Calculated properties

Pt on Si's site near the interface of SiO2 on Si(001) (model 3), z = 3.4 Å into Si, with z = 0 at interface 1 by TASK (remark: one site in one model; one charge is only metastable) → (+1/0) charge transition level above the Si VBM -0.35 eV, (-1/-2) charge transition level above the Si VBM 1.19 eV
Si-site vacancy close to the interface of a HfO2/SiO2 bilayer on Si(001), in Si, d = 7.2 Å from interface 1 (top Si(001) face/SiO2), site CN = 4 (Si) by HSE06 hybrid DFT (remark: one site in one model; one charge is only metastable; a nearby site is lower; a lower state of another sort isn't counted; this method missed its lab check) → (+2/+1) charge transition level above the Si VBM -0.12 eV, thermodynamic transition level (+2/+1), energy below the conduction band minimum of Si 1.25 eV, ε(+2/+1) − E_VBM, a-SiO2 3.85 eV, energy from the +2/+1 transition level up to the amorphous SiO2 CBM 3.62 eV, ε(+2/+1) − E_VBM, a-HfO2 3.09 eV, energy from the +2/+1 transition level up to the amorphous HfO2 CBM 2.46 eV